Computed values

At the HSE06 on r2SCAN geometries level, a Ga atom (bonded to 5 O at 1.87 to 2.18 Å) in amorphous Ga-Zn-O with Ga:Zn = 5:1 (undefected host, quenched structure no. 5) (remark: such values missed their lab check; a learned potential made the glass) shows a ⁷¹Ga NMR quadrupolar coupling parameter C_Q of -20.9 MHz. According to r2SCAN, a Ga atom (with a share of the trapped electrons; neighbours O at 1.85, 1.86 and 1.92 Å; nearest metal Ga at 2.44 Å; 4.18 Å from the defect) at interstitial H (charge -1; as a hydroxyl; nearest metals Ga at 2.6 Å, Ga at 2.6 Å, Ga at 2.7 Å, Ga at 2.8 Å and Ga at 3.0 Å) in amorphous In-Ga-O with In:Ga = 1:5 (remark: such values missed their lab check; a learned potential made the glass; metals trap two of the electrons, and in HSE06 such forms are almost never as stable as charge +1; includes a lasting rearrangement of the glass) has a ⁷¹Ga NMR quadrupolar coupling parameter C_Q of -19.7 MHz and an electric-field-gradient (EFG) asymmetry η of 0.43.